IrO2 (P42/mnm, no. 136), N bound to the Ir vacancy, N next to 1 O, host O displaced off the lattice sites, including the vacancy's formation, N taken from N2 gas, removed Ir referred to the pure element; PBEsol on rescaled r²SCAN geometries (remark: not checked against measurements); solution energy without ZPE correction: 4.04 eV; solution energy including r2SCAN zero-point energy: 4.12 eV
Ni2Si (Pnma), Ti on Ni's site, the lowest of the inequivalent sites, rich limits set by the pure elements or spontaneous vacancies, ignoring other compounds; DFT-r2SCAN (remark: not checked against measurements); defect formation energy of dissolved Ti, Ni-rich chemical potentials, bulk Ti reference: 0.25 eV; defect formation energy of dissolved Ti, Si-rich chemical potentials, bulk Ti reference: -0.54 eV
Al2Cu (I4/mcm, no. 140), point defect K_Al, rich limits set by the pure elements or spontaneous vacancies, ignoring other compounds; PBEsol on r²SCAN geometries (remark: not checked against measurements); defect formation energy of dissolved K, Cu-rich chemical potentials, bulk K reference: 2.37 eV; defect formation energy of dissolved K, Al-rich chemical potentials, bulk K reference: 2.63 eV
an extra Mo atom in amorphous MgAl2O4, charge 0, mean over cells' lowest sites; HSE06 on r²SCAN geometries (remark: not checked against measurements; a learned potential made the glass); dissolution energy with respect to a free Mo atom: -0.05 eV
Nb (Im-3m, no. 229), point defect B_i, most stable site, B next to 6 Nb, B taken from α-rhombohedral B; r²SCAN+rVV10 on rescaled r²SCAN geometries (remark: the same calculation in r2SCAN missed its lab check on heats of solution); solution energy without ZPE correction: -0.03 eV
excess Au atom in non-crystalline W64B20N16, relaxed from the largest voids, mean over sites; RPBE on r²SCAN geometries (remark: not checked against measurements; a learned potential made the glass; the glass settled further at some sites); solution energy with bulk gold as the reference state: 1.39 eV
an extra Ir atom in amorphous LaAlO3, charge +3, Fermi level at mid-gap, mean over cells' lowest sites; DD-PBE0 on r²SCAN geometries (remark: not checked against measurements; a learned potential made the glass); dissolution energy with respect to a free Ir atom: -3.14 eV
TaC (Fm-3m, no. 225), point defect I_i, most stable site, I takes a site of C and pushes that atom out, I next to 6 Ta and 12 C, host C displaced off the lattice sites, I taken from I2 gas; PBEsol on rescaled r²SCAN geometries (remark: not checked against measurements; the small cell strains the interstitial, raising its energy); solution energy without ZPE correction: 13.79 eV; solution energy including r2SCAN zero-point energy: 13.82 eV